Simulation summary

Within optB88-vdW//rev-vdW-DF2, the surface reaction Al(CH₃CH(CH₂)CH₃)F₂(ads) → AlF₂(ads) + CH₃CH(CH₂)CH₃(ads) on the Al termination of NiAl(100) (remark: this method puts whole depositions too far uphill) is found to have an energy of reaction with all species adsorbed separately of 0.11 eV.